vdW-DF-cx run on Ag(0001) surface (R3̄m), 21.3 Å film (remark: doubtful: it includes the strain energy of another functional's geometry) finished: surface energy = 1.16 J/m² [observed: Ag (Fm-3m): mean surface energy 1.13 J/m² (solid-vapor interface)]
DFT (PBE) run on FeNi(100) surface (P4/nmm), 5.0 Å film finished: surface energy = 2.38 J/m²
DFT (PBEsol) run on VSrN₂(010) surface (P2₁/c), 7.3 Å film finished: surface energy = 1.53 J/m²
DFT (PBE) run on MoWSi4 (P4/nmm), (100) surface, 9.7 Å film finished: surface energy = 2.63 J/m²
DFT (PBE) run on ordered NiGe₀.₅Si₀.₅(110) surface (Pmm2), 4.6 Å film finished: surface energy = 0.81 J/m²
PET-OMAD-S (machine-learned potential) run on In₃PAs₂(112̄0) surface (P3m1), 4.3 Å film finished: surface energy = 0.50 J/m²
PET-MAD-S 1.6 (machine-learned potential) run on Cu(110) surface (Fm3̄m), 6.3 Å film finished: surface energy = 1.87 J/m² [observed: Cu (Fm-3m): mean surface energy 1.65 J/m² (solid-vapour)]
PET-MAD-S 1.6 (machine-learned potential) run on Bi2Sb2Se3Te3 (Cm), (010) surface, 8.4 Å film finished: surface energy = 0.20 J/m²